rev-vdW-DF2 gives the RuOF4 + Al → RuOF3 + AlF reaction with all species adsorbed on Ru(0001) (remark: this method puts whole depositions too far uphill) a reaction energy (each species adsorbed separately) of -2.05 eV. rev-vdW-DF2 gives the reaction of adsorbed CH3CH2OH with adsorbed F to give adsorbed CH3CH2O and adsorbed HF on Mo(110) pre-covered with 10.7 F atoms per nm² (1.12 nm² of surface per periodic cell) (remark: not checked against measurements; the layer rearranges into a higher form than its reference, and a lower one may exist; an adsorbed state may be short-lived; the layer has a lower arrangement that the search missed) a reaction energy (each species adsorbed separately) of 0.09 eV.